When Li8SrPt (space group #225) is calculated with the learned potential PET-MAD, at its own relaxed structure and not DFT's, the volume in a learned potential, at its own relaxed structure is 23.75 Å³ per atom, the formation energy in a learned potential, at its own relaxed structures is -0.135 eV per atom and the energy above rivals in a learned potential, at its own relaxed structures is 73 meV per atom.

We ran r2SCAN+rVV10 on MgMnI4 (space group #166) and found that its formation energy is -1.02 eV/atom.

We ran r2SCAN+rVV10 on Cd3SnSe5 (space group #21) and found that its volume is 28.8 Å³/atom.

We ran PBEsol on NaSnTa2S4 (space group P3m1) and found that its phonon-limited resistivity at 300 K along the best direction is 28.61 μΩ cm and its ratio of the highest to the lowest resistivity by direction is 12.01.